First-principles data

| Crystal | Space group | Case | Theory | Remark | Result |
|---|---|---|---|---|---|
| Na2Ni3O7 | P-1 | temperature: 600, bands: hse06, carriers: holes, doping: 19 | strained cells' stresses (r2SCAN+U+rVV10) | - | longitudinal elastic modulus (AMSET input) 157 GPa |
| SnGeTe2 | P2_1/m | - | HSE06 | - | calculated E_gap 0.40 eV |
| Li5GeP3 | Imm2 | bands: hse06, direction: fastest, kelvin: 300, field: 100, length: 50 | ensemble Monte Carlo (on r2SCAN's valleys corrected by HSE06) | - | electron v_d,max 2.05 10⁷ cm/s; field E at which electron v_d reaches 90% of v_max 110 kV/cm; electron drift velocity at 100 kV/cm 1.78 10⁷ cm/s; ensemble-averaged electron energy at a field strength of 100 kV/cm 0.096 eV; average electron velocity over the first 50 nm at 100 kV/cm 1.71 10⁷ cm/s; electron mobility parallel to the electric field (Monte Carlo) 330 cm²/(V s) |
| KPtBi | P-6m2 | - | r2SCAN+rVV10 | - | density 7.94 g/cm³; formation energy ΔE_cp relative to the most competing phases 170 meV per atom; cohesive energy 3.41 eV atom⁻¹; DOS at the Fermi level 0.71 per eV per atom |
| NaAgZn4Sc2O8 | R-3m | - | r2SCAN | - | calculated E_gap 1.98 eV |
| Cu3Ag3PbSn3Si6P12 | R3m | - | r2SCAN | - | modulus of rigidity 40 GPa; elastic modulus 101 GPa |
| Mo2Te3Se | P6_3/mmc | temperature: 900, bands: hse06, carriers: electrons, doping: 19 | strained cells' levels (r2SCAN, without spin-orbit coupling) | - | deformation potential Ξ of the conduction band 0.9 eV |
| ZnCo3S4 | I-42m | temperature: 300 | Boltzmann equation in r2SCAN | - | average frequency-normalised phonon linewidth at 300 K (Boltzmann transport, r2SCAN) 1.16 %; fraction of the phonon thermal conductivity carried by interband tunneling at 300 K (r2SCAN BTE) 0.42 % |
| SrCo2Ga3Al6 | P6/mmm | (10-10) surface, no spin | r2SCAN | - | work function Φ 3.53 eV |
| Bi9Te | Pmma | - | r2SCAN+rVV10 | - | average interband ε_2 from 800 to 2500 nm 76.8; volume-normalized absorption cross-section of a small spherical particle in water, averaged over λ = 700–1350 nm 1.7 μm² per μm³; volume-normalized absorption cross-section of a small spherical particle in water, averaged over λ = 400–700 nm 6.1 μm² per μm³ |
| ZrIrIn | P-62m | - | r2SCAN | the magnetic order is undecided | largest atom-resolved magnetic moment 0.23 μB; magnetization 0.02 T; absolute value of the spin polarization at E_F 23 %; energy by which FM order is favored over the best competing order 1 meV per magnetic atom |
| BeB2S4 | I-4 | temperature: 300 | r2SCAN | - | maximum directional lattice thermal conductivity at 300 K from the Boltzmann transport equation with r2SCAN 67.10 W/m-K; isotopically pure average lattice thermal conductivity at 300 K (r2SCAN, BTE) 58.67 W/m-K; r2SCAN BTE 4ph share of heat-carrying phonon scattering at T = 300 K 2.1 %; mean free path above which phonons carry half of the heat at 300 K (Boltzmann transport, r²SCAN) 151.3 nm; a-axis lattice thermal conductivity at 300 K (r2SCAN, phonon BTE) 50.70 W/m-K; lattice contribution to the thermal conductivity along b at 300 K (Boltzmann transport, r2SCAN meta-GGA) 50.70 W/m-K |